{"formula": "ordered W0.5Mo0.5S2", "case": "2D slab", "xc": "PBE", "electron affinity [eV]": 4.1}
{"formula": "MoSSe3Te2W2", "case": "2D slab, under an in-plane biaxial strain of +1.5%", "xc": "SCAN", "remark": "doubtful", "electron affinity [eV]": 3.9}